Computed values

tetragonal KCaBi (P4/nmm, tetragonal), gap: HSE06, wavelength: 589, thickness: 500 | an independent-particle absorption spectrum (r2SCAN+rVV10, shifted to HSE06's gap) | calculated offset of the absorption edge above E$_{g}$ 0.20 eV | index of refraction at 589 nm 3.39 | refractive-index anisotropy at 589 nm 0.271
orthorhombic CsTlHfO$_{3}$ (Cmcm, orthorhombic), gap: HSE06, wavelength: 589, thickness: 500 | an independent-particle absorption spectrum (r2SCAN, shifted to HSE06's gap) | calculated offset of the absorption edge above E$_{g}$ 0.52 eV | difference in optical absorption threshold between polarizations 0.20 eV | abs. coeff. (589 nm) 0.00 per μm | maximum theoretical power conversion efficiency (PCE) of a solar absorber layer 500 nm thick 0.0 % | index of refraction at 589 nm 1.99 | refractive-index anisotropy at 589 nm 0.022
orthorhombic LiGaS$_{2}$, gap: G0W0, wavelength: 589, thickness: 500 | an independent-particle absorption spectrum (r2SCAN+rVV10, shifted to G0W0's gap) | calculated offset of the absorption edge above E$_{g}$ 0.05 eV | index of refraction at 589 nm 2.15 | refractive-index anisotropy at 589 nm 0.016
triclinic Ga$_{5}$Al(BO$_{3}$)$_{6}$ (P$\bar{1}$, triclinic), gap: G0W0, wavelength: 265, thickness: 500 | an independent-particle absorption spectrum (r2SCAN, shifted to G0W0's gap) | calculated offset of the absorption edge above E$_{g}$ 0.02 eV | index of refraction at 265 nm 1.81 | refractive-index anisotropy at 265 nm 0.092
triclinic Bi$_{2}$OCl$_{2}$F$_{2}$ (P$\bar{1}$, triclinic), gap: HSE06, wavelength: 589, thickness: 500 | an independent-particle absorption spectrum (r2SCAN+rVV10, shifted to HSE06's gap) | calculated offset of the absorption edge above E$_{g}$ 0.39 eV | difference in optical absorption threshold between polarizations 0.37 eV | abs. coeff. (589 nm) 0.00 per μm | maximum theoretical power conversion efficiency (PCE) of a solar absorber layer 500 nm thick 0.0 % | index of refraction at 589 nm 2.14 | refractive-index anisotropy at 589 nm 0.162
vacancy-ordered double perovskite Rb$_{2}$HfBr$_{6}$, gap: HSE06, wavelength: 589, thickness: 500 | an independent-particle absorption spectrum (r2SCAN+rVV10, shifted to HSE06's gap) | calculated offset of the absorption edge above E$_{g}$ 0.14 eV | index of refraction at 589 nm 1.93 | refractive-index anisotropy at 589 nm 0.000
triclinic ScVCl$_{2}$F$_{4}$ (P1, triclinic), gap: own, wavelength: 589, thickness: 500 | r2SCAN+U | calculated offset of the absorption edge above E$_{g}$ 0.16 eV | calculated Kane energy at the minimum direct band gap 0.01 eV | abs. coeff. (589 nm) 0.00 per μm | maximum theoretical power conversion efficiency (PCE) of a solar absorber layer 500 nm thick 10.7 % | index of refraction at 589 nm 1.86 | refractive-index anisotropy at 589 nm 0.200
ZrSnCl6 (P-31c), gap: HSE06, wavelength: 589, thickness: 500 | an independent-particle absorption spectrum (r2SCAN, shifted to HSE06's gap) | calculated offset of the absorption edge above E$_{g}$ 0.03 eV | index of refraction at 589 nm 2.05 | refractive-index anisotropy at 589 nm 0.216
cubic CaLu$_{2}$O$_{4}$ (Fd$\bar{3}$m, cubic), gap: HSE06, wavelength: 589, thickness: 500 | an independent-particle absorption spectrum (r2SCAN, shifted to HSE06's gap) | calculated offset of the absorption edge above E$_{g}$ 0.10 eV | difference in optical absorption threshold between polarizations 0.00 eV | abs. coeff. (589 nm) 0.00 per μm | maximum theoretical power conversion efficiency (PCE) of a solar absorber layer 500 nm thick 0.0 % | index of refraction at 589 nm 1.89 | refractive-index anisotropy at 589 nm 0.000
LiCaC2N (Cm), gap: HSE06, wavelength: 589, thickness: 500 | an independent-particle absorption spectrum (r2SCAN, shifted to HSE06's gap) | calculated offset of the absorption edge above E$_{g}$ 0.30 eV | difference in optical absorption threshold between polarizations 0.20 eV | abs. coeff. (589 nm) 0.00 per μm | maximum theoretical power conversion efficiency (PCE) of a solar absorber layer 500 nm thick 1.1 % | reciprocal dispersive power 14.0
rhombohedral MnTi(BO$_{3}$)$_{2}$ (R$\bar{3}$, rhombohedral), gap: HSE06, wavelength: 589, thickness: 500 | an independent-particle absorption spectrum (r2SCAN+U, shifted to HSE06's gap) | calculated offset of the absorption edge above E$_{g}$ 0.04 eV | difference in optical absorption threshold between polarizations 0.08 eV | abs. coeff. (589 nm) 0.00 per μm | maximum theoretical power conversion efficiency (PCE) of a solar absorber layer 500 nm thick 1.7 % | index of refraction at 589 nm 2.10 | refractive-index anisotropy at 589 nm 0.067
orthorhombic Ca$_{3}$In$_{2}$As$_{4}$ (Pnnm, orthorhombic), gap: G0W0, wavelength: 589, thickness: 500 | an independent-particle absorption spectrum (r2SCAN, shifted to G0W0's gap) | calculated offset of the absorption edge above E$_{g}$ 0.16 eV | index of refraction at 589 nm 3.52 | refractive-index anisotropy at 589 nm 0.256